{"formula": "gas-phase oxidative addition Rh(hfac)(CO) + HCl → RhH(hfac)Cl(CO), hfac = 1,1,1,5,5,5-hexafluoropentane-2,4-dionate", "case": "hfac: hexafluoroacetylacetonate", "xc": "PBE0-D3(BJ)//ωB97X-D3(BJ)", "remark": "the same calculation in ωB97M-V missed its lab check on activation energies", "H(TS) − ΣH(isolated starting reactants) at 298 K for step 2 of 2 on the singlet path [kJ/mol]": -82.1}
{"formula": "the gas-phase abstraction RhCl3 + GeH3 → RhCl2 + GeH3Cl", "xc": "ωB97M-V//ωB97X-D3(BJ)", "remark": "this method missed its lab check on activation energies; a ground state's spin is unsure", "enthalpy of TS 1 of 2 at 298 K relative to the separated reactants, doublet surface [kJ/mol]": -227.1}
{"formula": "homogeneous gas reaction in which IrCl3 and SiH(CH3)3 swap ligands to yield IrHCl2 and SiCl(CH3)3", "xc": "ωB97M-V//ωB97X-D3(BJ)", "remark": "not checked against measurements; strong spin-orbit coupling is left out", "enthalpy change from the isolated reactants to the transition state of step 2 of 2 on the S = 1 surface at 298 K [kJ/mol]": -97.2}
{"formula": "homogeneous gas reaction in which IrCl(CO)3 and SiH2Cl2 swap ligands to yield IrH(CO)3 and SiHCl3", "xc": "ωB97M-V//ωB97X-D3(BJ)", "remark": "not checked against measurements", "H(TS) − ΣH(isolated starting reactants) at 298 K for step 2 of 2 on the singlet path [kJ/mol]": 22.6}
{"formula": "the gas-phase insertion CoCl2 + SiF2 → Co(SiClF2)Cl", "xc": "ωB97M-V//ωB97X-D3(BJ)", "remark": "this method missed its lab check on activation energies", "quartet-path TS enthalpy at 298 K, elementary step 2 of 2, from separated reactants [kJ/mol]": -71.9}
{"formula": "gas-phase ligand exchange Ti(CH3)CpCl2 + Al(CH3)3 → Ti(CH3)2CpCl + Al(CH3)2Cl", "xc": "r²SCAN-D4//ωB97X-D3(BJ)", "remark": "not checked against measurements", "H(TS) − ΣH(isolated starting reactants) at 298 K for step 2 of 2 on the singlet path [kJ/mol]": 4.1}
{"formula": "gas-phase ligand exchange Ir(CH2CHCHCH2)Cp + AlCl3 → Ir(CH2CHCHCH2)Cl + AlCpCl2", "xc": "ωB97M-V//ωB97X-D3(BJ)", "remark": "not checked against measurements", "H(TS) − ΣH(isolated starting reactants) at 298 K for step 1 of 2 on the singlet path [kJ/mol]": 20.3}
{"formula": "the gas-phase addition MoO2(acac)2 + BH3 → MoH(O)(BH2O)(acac)2", "case": "acac: acetylacetonate", "xc": "PW6B95-D3(BJ)//ωB97X-D3(BJ)", "remark": "not checked against measurements", "H(TS) − ΣH(isolated starting reactants) at 298 K for step 1 of 2 on the singlet path [kJ/mol]": -42.6}
{"formula": "gas-phase oxidative addition Rh(MeCp) + PH3 → RhH(MeCp)(PH2)", "xc": "PBE0-D3(BJ)//ωB97X-D3(BJ)", "remark": "the same calculation in ωB97M-V missed its lab check on activation energies", "enthalpy change from the isolated reactants to the transition state of step 2 of 2 on the S = 1 surface at 298 K [kJ/mol]": -133.5}
{"formula": "homogeneous gas reaction in which MoH(O)2Br and AlH3 swap ligands to yield MoH2(O)2 and AlH2Br", "xc": "ωB97M-V//ωB97X-D3(BJ)", "remark": "not checked against measurements", "H(TS) − ΣH(isolated starting reactants) at 298 K for step 1 of 2 on the singlet path [kJ/mol]": -94.6}
{"formula": "homogeneous gas reaction in which Ta(CH3O)5 and SiH2Cl2 swap ligands to yield Ta(CH3O)4Cl and SiH2ClOCH3", "xc": "r²SCAN-D4//ωB97X-D3(BJ)", "remark": "not checked against measurements", "H(TS) − ΣH(isolated starting reactants) at 298 K for step 2 of 2 on the singlet path [kJ/mol]": -34.3}
{"formula": "formation of PtO(PF3)3 and N2 from Pt(PF3)3 and N2O by gas-phase O-atom transfer", "xc": "r²SCAN-D4//ωB97X-D3(BJ)", "remark": "the same calculation in ωB97M-V missed its lab check on activation energies; strong spin-orbit coupling is left out; a far lower saddle may exist", "enthalpy change from the isolated reactants to the transition state of step 1 of 2 on the S = 1 surface at 298 K [kJ/mol]": 232.0}